According to r2SCAN, manganese diffusion via vacancies in AlSc (Pm-3m, cubic) (occupying the Sc lattice site, associated with a missing Sc atom) has a q$_{Bader}$(Mn) at the transition state of -0.20 e, a μ(Mn) at the transition state of 3.72 μ_B, a relaxation volume ΔV$_{rel}$ at the transition state of -9.5 Å^3, a shortest Mn-Al interatomic distance at the saddle point of 2.73 Å and a shortest Mn-Sc interatomic distance at the saddle point of 3.14 Å.
According to r2SCAN, Mn migration by the vacancy mechanism in ZrSi2 (Cmcm) (on Zr's site, paired with a vacancy of Zr, axes c < a < b) has a q$_{Bader}$(Mn) at the transition state of 0.37 e, a μ(Mn) at the transition state of 2.95 μ_B, a relaxation volume ΔV$_{rel}$ at the transition state of 0.0 Å^3 and a shortest Mn-Si interatomic distance at the saddle point of 2.29 Å.
At the r2SCAN level, Mn$_\text{i}$ migration in zirconium carbide (Fm-3m, cubic) shows a q$_{Bader}$(Mn) at the transition state of 0.41 e, a μ(Mn) at the transition state of 2.25 μ_B, a relaxation volume ΔV$_{rel}$ at the transition state of 18.7 Å^3, a shortest Mn-C interatomic distance at the saddle point of 1.86 Å and a shortest Mn-Zr interatomic distance at the saddle point of 2.18 Å.
According to r2SCAN, Mn migration by the vacancy mechanism in RuSi (Pm-3m) (on Si's site, paired with a vacancy of Si) has a QTAIM charge of Mn in the ground-state configuration of 0.83 e, a Mn magnetic moment in the lowest-energy configuration of 3.59 μ_B, a ΔV$_{rel}$ (ground state) of -4.5 Å^3, a shortest Mn–Ru interatomic distance in the most stable configuration of 2.56 Å and a shortest Mn–Si interatomic distance in the most stable configuration of 2.86 Å.
At the r2SCAN level, Mn$_\text{i}$ migration in dimolybdenum carbide (Pbcn, orthorhombic) (setting with a shortest and b longest) shows a q$_{Bader}$(Mn) at the transition state of 0.20 e, a μ(Mn) at the transition state of 1.85 μ_B, a relaxation volume ΔV$_{rel}$ at the transition state of 14.1 Å^3, a shortest Mn-Mo interatomic distance at the saddle point of 2.13 Å and a shortest Mn-C interatomic distance at the saddle point of 2.15 Å.